Relaxed structures from a DFT study of vanadium (V, which isn't a vacancy) on Al's site in AlAs (F-43m)

They can include metastable forms and reference structures, such as a clean host or a free molecule. Learned potentials proposed many of the starting structures, and made any amorphous part.

A periodic cell (Al107As108V, charge -1, net moment 3 μB), relaxed in HSE06:
216
Lattice="0 0 17.0359 0 17.0361 0 -17.0361 0 0" pbc="T T T"
Al -11.369 -0.001 0.001
Al -14.208 2.823 0.035
Al -8.519 2.839 0
Al -11.356 5.681 0.001
Al -5.699 5.699 -0.001
Al -14.199 8.518 0
Al -8.522 8.522 0.001
Al -2.839 8.519 0
Al -11.35 11.35 0
Al -5.681 11.356 0.001
Al 0.001 11.369 0.001
Al -8.518 14.199 0
Al -2.823 14.208 0.035
As -15.591 1.403 1.445
As -9.94 1.419 1.419
As -4.248 1.417 1.419
As -1.417 4.248 1.419
As -12.77 4.266 1.418
As -7.099 4.259 1.421
As -15.618 7.095 1.418
As -9.935 7.1 1.421
As -4.259 7.099 1.421
As -12.775 9.935 1.421
As -7.1 9.935 1.421
As -1.419 9.94 1.419
As -15.612 12.778 1.424
As -9.935 12.775 1.421
As -4.266 12.77 1.418
As -12.778 15.612 1.424
As -7.095 15.618 1.418
As -1.403 15.591 1.445
Al -14.191 0.013 2.845
Al -8.518 0 2.837
Al -17.002 2.823 2.828
Al -11.361 2.838 2.841
Al -5.671 2.832 2.832
Al -14.196 5.675 2.84
Al -8.518 5.677 2.839
Al -2.832 5.671 2.832
Al -11.358 8.517 2.84
Al -5.677 8.518 2.839
Al 0 8.518 2.837
Al -14.199 11.359 2.837
Al -8.517 11.358 2.84
Al -2.838 11.361 2.841
Al -11.359 14.199 2.837
Al -5.675 14.196 2.84
Al -0.013 14.191 2.845
Al -2.822 17.002 2.828
As -1.417 1.417 4.248
As -12.761 1.416 4.275
As -7.098 1.42 4.258
As -15.618 4.266 4.266
As -9.938 4.26 4.259
As -4.257 4.257 4.256
As -12.776 7.098 4.26
As -7.098 7.098 4.258
As -1.421 7.098 4.258
As -15.615 9.935 4.261
As -9.937 9.937 4.26
As -4.26 9.938 4.259
As -12.776 12.776 4.26
As -7.098 12.776 4.26
As -1.416 12.761 4.275
As -15.612 15.612 4.258
As -9.935 15.615 4.261
As -4.266 15.618 4.266
Al -11.35 0 5.686
Al -5.681 -0.001 5.68
Al 0.001 -0.001 5.667
Al -14.195 2.838 5.675
Al -8.518 2.839 5.676
Al -2.831 2.831 5.669
Al -11.358 5.677 5.678
Al -5.677 5.677 5.674
Al 0.001 5.681 5.68
Al -14.196 8.517 5.679
Al -8.518 8.518 5.678
Al -2.839 8.518 5.676
Al -11.358 11.358 5.678
Al -5.678 11.358 5.678
Al 0 11.35 5.686
Al -14.199 14.199 5.677
Al -8.517 14.196 5.678
Al -2.838 14.195 5.675
As -15.617 1.419 7.096
As -9.935 1.422 7.101
As -4.258 1.421 7.096
As -12.777 4.26 7.098
As -7.1 4.261 7.095
As -1.421 4.258 7.096
As -15.616 7.1 7.101
As -9.938 7.099 7.098
As -4.261 7.1 7.095
As -12.777 9.937 7.099
As -7.099 9.938 7.098
As -1.422 9.935 7.101
As -15.615 12.775 7.101
As -9.937 12.777 7.099
As -4.26 12.777 7.098
As -12.775 15.615 7.101
As -7.1 15.616 7.101
As -1.419 15.617 7.096
Al -14.199 0 8.518
Al -8.522 -0.001 8.514
Al -2.839 0 8.517
Al -11.36 2.839 8.518
Al -5.68 2.84 8.512
Al 0 2.839 8.517
Al -14.197 5.677 8.518
Al -8.519 5.679 8.517
Al -2.84 5.68 8.512
Al -11.358 8.518 8.518
Al -5.679 8.519 8.517
Al 0.001 8.522 8.514
Al -14.196 11.358 8.519
Al -8.518 11.358 8.518
Al -2.839 11.36 8.518
Al -11.358 14.196 8.519
Al -5.677 14.197 8.518
Al 0 14.199 8.518
As -12.778 1.42 9.938
As -7.112 1.425 9.924
As -1.42 1.42 9.938
As -15.616 4.259 9.937
As -9.941 4.261 9.936
As -4.264 4.264 9.931
As -12.778 7.098 9.938
As -7.101 7.101 9.935
As -1.425 7.112 9.924
As -15.616 9.935 9.936
As -9.938 9.938 9.937
As -4.261 9.941 9.936
As -12.776 12.776 9.938
As -7.098 12.778 9.938
As -1.421 12.778 9.938
As -15.618 15.618 9.941
As -9.935 15.616 9.936
As -4.259 15.616 9.937
Al -5.699 0.001 11.337
Al -0.001 5.699 11.337
Al -11.356 -0.001 11.355
Al -0.002 0.002 11.368
Al -14.204 2.832 11.365
Al -8.524 2.84 11.356
Al -2.844 2.844 11.352
Al -11.363 5.677 11.359
Al -5.681 5.681 11.355
Al -14.197 8.518 11.359
Al -8.519 8.519 11.357
Al -2.841 8.524 11.356
Al -11.358 11.358 11.359
Al -5.677 11.363 11.359
Al 0.001 11.356 11.355
Al -14.196 14.196 11.361
Al -8.518 14.197 11.359
Al -2.832 14.204 11.365
As -4.294 1.424 12.742
As -1.424 4.294 12.742
As -15.617 1.417 12.788
As -9.94 1.421 12.778
As -12.78 4.257 12.779
As -7.105 4.264 12.772
As -15.616 7.099 12.777
As -9.941 7.1 12.775
As -4.264 7.105 12.772
As -12.777 9.938 12.776
As -7.1 9.941 12.775
As -1.421 9.94 12.778
As -15.618 12.77 12.77
As -9.938 12.777 12.776
As -4.257 12.78 12.779
As -12.77 15.618 12.77
As -7.099 15.616 12.777
As -1.417 15.617 12.788
Al -8.519 0 14.197
Al -2.871 0.02 14.165
Al -11.367 2.831 14.205
Al -5.684 2.844 14.192
Al -0.02 2.871 14.165
Al -14.204 5.671 14.204
Al -8.524 5.68 14.195
Al -2.844 5.684 14.192
Al -11.36 8.518 14.197
Al -5.68 8.524 14.196
Al 0 8.519 14.197
Al -14.195 11.361 14.198
Al -8.518 11.36 14.197
Al -2.831 11.367 14.205
Al -17.002 14.208 14.213
Al -11.361 14.195 14.198
Al -5.671 14.204 14.204
Al -14.208 17.002 14.214
As -1.543 1.544 15.493
As -12.788 1.417 15.619
As -7.098 1.42 15.616
As -15.617 4.248 15.619
As -9.94 4.258 15.615
As -4.294 4.294 15.612
As -12.778 7.098 15.615
As -7.112 7.112 15.611
As -1.42 7.098 15.616
As -15.617 9.94 15.617
As -9.935 9.935 15.614
As -4.258 9.94 15.615
As -12.761 12.761 15.62
As -7.098 12.778 15.615
As -1.417 12.788 15.619
As -15.59 15.59 15.633
As -9.94 15.617 15.617
As -4.248 15.617 15.619
V -0.087 0.087 16.949
Al -5.668 0.002 17.034
Al -2.871 2.871 17.016
Al -0.002 5.669 17.034
Al -14.191 14.191 17.023

A periodic cell (Al107As108V, net moment 2 μB), relaxed in HSE06:
216
Lattice="0 0 17.0359 0 17.0361 0 -17.0361 0 0" pbc="T T T"
Al -11.357 0 0
Al -5.679 0 0
Al 0 0 0
Al -14.196 2.839 0
Al -8.518 2.839 0
Al -2.84 2.839 0
Al -11.357 5.678 0
Al -5.679 5.678 0
Al 0 5.678 0
Al -14.196 8.518 0
Al -8.518 8.518 0
Al -2.84 8.518 0
Al -11.357 11.358 0
Al -5.679 11.358 0
Al 0 11.358 0
Al -14.196 14.197 0
Al -8.518 14.197 0
Al -2.84 14.197 0
As -15.616 1.418 1.418
As -9.938 1.42 1.42
As -4.259 1.42 1.42
As -12.777 4.259 1.42
As -7.098 4.259 1.42
As -1.42 4.258 1.419
As -15.616 7.098 1.419
As -9.937 7.098 1.419
As -4.259 7.098 1.419
As -12.777 9.938 1.419
As -7.1 9.938 1.419
As -1.42 9.938 1.419
As -15.616 12.778 1.419
As -9.938 12.777 1.42
As -4.259 12.777 1.42
As -12.777 15.616 1.42
As -7.098 15.616 1.42
As -1.42 15.618 1.419
Al -14.196 0 2.839
Al -8.518 0 2.839
Al -2.84 0 2.839
Al -11.357 2.839 2.839
Al -5.679 2.839 2.839
Al -0.001 2.836 2.836
Al -14.197 5.679 2.838
Al -8.518 5.678 2.839
Al -2.84 5.678 2.839
Al -11.354 8.519 2.836
Al -5.682 8.517 2.836
Al 0 8.518 2.839
Al -14.196 11.358 2.839
Al -8.518 11.358 2.839
Al -2.839 11.357 2.838
Al -11.357 14.197 2.839
Al -5.679 14.197 2.839
Al 0.001 14.2 2.836
As -12.777 1.419 4.259
As -7.098 1.42 4.259
As -1.42 1.419 4.259
As -15.616 4.254 4.254
As -9.938 4.259 4.259
As -4.259 4.259 4.259
As -12.772 7.098 4.254
As -7.099 7.098 4.259
As -1.42 7.098 4.258
As -15.616 9.938 4.258
As -9.937 9.938 4.259
As -4.264 9.938 4.254
As -12.777 12.777 4.259
As -7.098 12.777 4.259
As -1.42 12.782 4.254
As -15.616 15.617 4.259
As -9.938 15.616 4.259
As -4.259 15.617 4.259
Al -11.357 0 5.678
Al -5.679 0 5.678
Al 0 0 5.678
Al -14.197 2.838 5.679
Al -8.518 2.839 5.678
Al -2.84 2.838 5.678
Al -11.356 5.679 5.679
Al -5.68 5.678 5.678
Al 0 5.672 5.672
Al -14.19 8.518 5.672
Al -8.518 8.518 5.678
Al -2.846 8.518 5.672
Al -11.356 11.358 5.678
Al -5.68 11.357 5.679
Al 0 11.364 5.672
Al -14.196 14.198 5.678
Al -8.518 14.197 5.678
Al -2.839 14.198 5.679
As -15.616 1.419 7.098
As -9.937 1.419 7.098
As -4.259 1.419 7.098
As -12.772 4.254 7.098
As -7.099 4.259 7.098
As -1.42 4.258 7.098
As -15.604 7.085 7.085
As -9.937 7.098 7.098
As -4.26 7.098 7.098
As -12.776 9.938 7.098
As -7.099 9.938 7.098
As -1.433 9.951 7.085
As -15.616 12.778 7.098
As -9.937 12.778 7.098
As -4.264 12.782 7.098
As -12.777 15.617 7.098
As -7.1 15.618 7.098
As -1.42 15.617 7.098
Al -14.196 0 8.518
Al -8.518 0 8.518
Al -2.84 0 8.518
Al -11.354 2.836 8.519
Al -5.682 2.836 8.517
Al 0 2.839 8.518
Al -14.19 5.672 8.518
Al -8.518 5.678 8.518
Al -2.846 5.672 8.518
Al -11.357 8.518 8.518
Al -5.679 8.518 8.518
V 0 8.518 8.518
Al -14.19 11.364 8.518
Al -8.518 11.358 8.518
Al -2.846 11.364 8.518
Al -11.354 14.2 8.517
Al -5.682 14.2 8.519
Al 0 14.197 8.518
As -12.777 1.419 9.938
As -7.1 1.418 9.938
As -1.42 1.419 9.938
As -15.616 4.258 9.938
As -9.937 4.259 9.938
As -4.264 4.254 9.938
As -12.776 7.098 9.938
As -7.099 7.098 9.938
As -9.937 9.938 9.938
As -4.26 9.938 9.938
As -12.772 12.782 9.938
As -7.099 12.778 9.938
As -1.42 12.778 9.938
As -15.616 15.617 9.938
As -9.937 15.618 9.938
As -4.259 15.617 9.938
As -1.432 7.086 9.951
As -15.604 9.951 9.95
Al -11.357 0 11.358
Al -5.679 0 11.358
Al 0 0 11.358
Al -14.196 2.838 11.358
Al -8.518 2.839 11.358
Al -2.839 2.838 11.357
Al -11.357 5.678 11.358
Al -5.68 5.679 11.357
Al 0 5.672 11.364
Al -14.19 8.518 11.364
Al -8.518 8.518 11.358
Al -2.846 8.518 11.364
Al -11.356 11.357 11.357
Al -5.679 11.358 11.358
Al 0 11.364 11.364
Al -14.197 14.198 11.357
Al -8.518 14.197 11.358
Al -2.84 14.198 11.358
As -15.616 1.419 12.777
As -9.938 1.42 12.777
As -4.259 1.419 12.777
As -12.777 4.259 12.777
As -7.098 4.259 12.777
As -1.42 4.254 12.782
As -15.616 7.098 12.778
As -9.937 7.098 12.777
As -4.264 7.098 12.782
As -12.772 9.938 12.782
As -7.099 9.938 12.777
As -1.42 9.938 12.778
As -15.616 12.782 12.782
As -9.938 12.777 12.777
As -4.259 12.777 12.777
As -12.777 15.617 12.777
As -7.098 15.616 12.777
As -1.42 15.617 12.777
Al -14.196 0 14.197
Al -8.518 0 14.197
Al -2.84 0 14.197
Al -11.357 2.839 14.197
Al -5.679 2.839 14.197
Al 0.001 2.836 14.2
Al -14.196 5.678 14.198
Al -8.518 5.678 14.197
Al -2.839 5.679 14.198
Al -11.354 8.517 14.2
Al -5.682 8.519 14.2
Al 0 8.518 14.197
Al -14.197 11.357 14.198
Al -8.518 11.358 14.197
Al -2.84 11.358 14.198
Al -11.357 14.197 14.197
Al -5.679 14.197 14.197
Al -0.001 14.2 14.2
As -12.777 1.42 15.616
As -7.098 1.42 15.616
As -1.42 1.418 15.617
As -15.616 4.258 15.617
As -9.938 4.259 15.616
As -4.259 4.259 15.616
As -12.777 7.098 15.617
As -7.1 7.098 15.618
As -1.42 7.098 15.617
As -15.616 9.938 15.617
As -9.937 9.938 15.617
As -4.259 9.938 15.617
As -12.777 12.777 15.616
As -7.098 12.777 15.616
As -1.42 12.778 15.617
As -15.616 15.618 15.618
As -9.938 15.616 15.616
As -4.259 15.616 15.616

A periodic cell (Al107As108V, net moment 2 μB), relaxed in HSE06:
216
Lattice="0 0 17.0359 0 17.0361 0 -17.0361 0 0" pbc="T T T"
Al -11.359 0.001 -0.001
Al -5.68 0.001 -0.001
V -0.001 0.001 -0.001
Al -14.191 2.848 -0.001
Al -8.519 2.841 -0.001
Al -2.847 2.847 -0.001
Al -5.683 5.683 0
Al -0.001 5.68 -0.001
Al -14.198 8.519 -0.001
Al -8.519 8.519 -0.001
Al -2.841 8.519 -0.001
Al -11.356 11.356 0
Al -0.001 11.359 -0.001
Al -14.191 14.191 -0.001
Al -8.519 14.198 -0.001
Al -2.847 14.191 -0.001
As -15.605 1.434 1.431
As -9.939 1.421 1.418
As -4.262 1.422 1.419
As -12.773 4.266 1.419
As -7.1 4.261 1.419
As -1.422 4.262 1.419
As -15.618 7.1 1.418
As -9.938 7.101 1.419
As -4.261 7.1 1.419
As -12.778 9.938 1.419
As -7.101 9.938 1.419
As -1.421 9.939 1.418
As -15.617 12.777 1.419
As -9.938 12.778 1.419
As -4.265 12.773 1.419
As -12.777 15.617 1.419
As -7.1 15.618 1.418
As -1.434 15.605 1.431
Al -14.191 0.001 2.845
Al -8.519 0.001 2.838
Al -2.847 0.001 2.845
Al -11.358 2.841 2.838
Al -5.681 2.841 2.838
Al -0.001 2.847 2.845
Al -14.198 5.681 2.838
Al -8.519 5.68 2.839
Al -2.841 5.681 2.838
Al -11.358 8.519 2.839
Al -5.68 8.519 2.839
Al -0.001 8.519 2.838
Al -14.198 11.358 2.838
Al -8.519 11.358 2.839
Al -2.841 11.358 2.838
Al -11.358 14.198 2.838
Al -5.681 14.198 2.838
Al -0.001 14.191 2.845
As -12.773 1.422 4.263
As -7.1 1.422 4.258
As -1.422 1.422 4.259
As -15.617 4.266 4.263
As -9.939 4.261 4.258
As -4.26 4.26 4.258
As -12.778 7.1 4.258
As -7.1 7.1 4.258
As -1.421 7.1 4.258
As -15.617 9.938 4.258
As -9.939 9.939 4.258
As -4.261 9.939 4.258
As -12.778 12.778 4.258
As -7.1 12.778 4.258
As -1.422 12.773 4.263
As -15.617 15.617 4.259
As -9.938 15.617 4.258
As -4.265 15.617 4.263
Al -11.356 0 5.68
Al -5.683 0.003 5.68
Al -0.001 0.001 5.678
Al -14.198 2.841 5.678
Al -8.519 2.841 5.678
Al -2.841 2.841 5.678
Al -11.359 5.68 5.678
Al -5.68 5.68 5.677
Al -0.002 5.683 5.68
Al -14.198 8.519 5.678
Al -8.519 8.519 5.678
Al -2.841 8.519 5.678
Al -11.359 11.359 5.677
Al -5.68 11.359 5.678
Al 0 11.356 5.68
Al -14.198 14.198 5.678
Al -8.519 14.198 5.678
Al -2.841 14.198 5.678
As -15.618 1.421 7.097
As -9.938 1.422 7.098
As -4.261 1.422 7.098
As -12.778 4.261 7.097
As -7.1 4.261 7.097
As -1.421 4.261 7.098
As -15.617 7.101 7.098
As -9.939 7.1 7.097
As -4.261 7.1 7.097
As -12.778 9.939 7.097
As -7.1 9.939 7.097
As -1.422 9.938 7.098
As -15.617 12.778 7.098
As -9.939 12.778 7.097
As -4.261 12.778 7.097
As -12.778 15.617 7.098
As -7.101 15.617 7.098
As -1.421 15.618 7.097
Al -14.198 0.001 8.517
Al -8.519 0.001 8.517
Al -2.841 0.001 8.517
Al -11.358 2.841 8.517
Al -5.68 2.841 8.517
Al -0.001 2.841 8.517
Al -14.198 5.68 8.517
Al -8.519 5.68 8.517
Al -2.841 5.68 8.517
Al -11.358 8.519 8.517
Al -5.68 8.519 8.517
Al -0.001 8.519 8.517
Al -14.198 11.358 8.517
Al -8.519 11.359 8.517
Al -2.841 11.358 8.517
Al -11.358 14.198 8.517
Al -5.68 14.198 8.517
Al -0.001 14.198 8.517
As -12.778 1.422 9.936
As -7.101 1.422 9.935
As -1.421 1.421 9.936
As -15.617 4.261 9.936
As -9.939 4.261 9.936
As -4.261 4.261 9.936
As -12.778 7.1 9.936
As -7.1 7.1 9.936
As -1.422 7.101 9.935
As -15.617 9.938 9.935
As -9.939 9.939 9.936
As -4.261 9.939 9.936
As -12.778 12.778 9.936
As -7.1 12.778 9.936
As -1.421 12.778 9.936
As -15.618 15.618 9.936
As -9.938 15.617 9.935
As -4.261 15.617 9.936
Al -11.356 0.003 11.353
Al -5.683 0 11.353
Al -0.001 0.001 11.356
Al -14.198 2.841 11.355
Al -8.519 2.841 11.356
Al -2.841 2.841 11.355
Al -11.359 5.68 11.356
Al -5.68 5.68 11.356
Al 0 5.683 11.353
Al -14.198 8.519 11.356
Al -8.519 8.519 11.356
Al -2.841 8.519 11.356
Al -11.359 11.359 11.356
Al -5.68 11.359 11.356
Al -0.002 11.356 11.353
Al -14.198 14.198 11.355
Al -8.519 14.198 11.356
Al -2.841 14.198 11.355
As -15.617 1.422 12.774
As -9.938 1.422 12.775
As -4.266 1.422 12.771
As -12.778 4.26 12.776
As -7.1 4.261 12.775
As -1.422 4.266 12.771
As -15.617 7.1 12.775
As -9.939 7.1 12.775
As -4.261 7.1 12.775
As -12.778 9.939 12.775
As -7.1 9.939 12.775
As -1.422 9.938 12.775
As -15.617 12.773 12.77
As -9.939 12.778 12.775
As -4.26 12.778 12.776
As -12.773 15.617 12.77
As -7.1 15.617 12.775
As -1.422 15.617 12.774
Al -14.191 0.001 14.188
Al -8.519 0.001 14.195
Al -2.847 0.001 14.189
Al -11.358 2.841 14.195
Al -5.681 2.841 14.195
Al -0.001 2.848 14.189
Al -14.198 5.681 14.195
Al -8.519 5.68 14.195
Al -2.841 5.681 14.195
Al -11.358 8.519 14.195
Al -5.68 8.519 14.195
Al -0.001 8.519 14.195
Al -14.198 11.358 14.195
Al -8.519 11.358 14.195
Al -2.841 11.358 14.195
Al -11.358 14.198 14.195
Al -5.681 14.198 14.195
Al -0.001 14.191 14.188
As -12.777 1.422 15.614
As -7.1 1.421 15.615
As -1.434 1.434 15.602
As -15.617 4.262 15.614
As -9.938 4.261 15.614
As -4.266 4.266 15.614
As -12.778 7.1 15.615
As -7.101 7.101 15.614
As -1.421 7.1 15.615
As -15.618 9.939 15.615
As -9.938 9.938 15.614
As -4.261 9.938 15.614
As -12.773 12.773 15.614
As -7.1 12.778 15.615
As -1.422 12.777 15.614
As -15.605 15.605 15.602
As -9.939 15.618 15.615
As -4.262 15.617 15.614
Al -11.356 5.683 17.034
Al -5.683 11.356 17.034
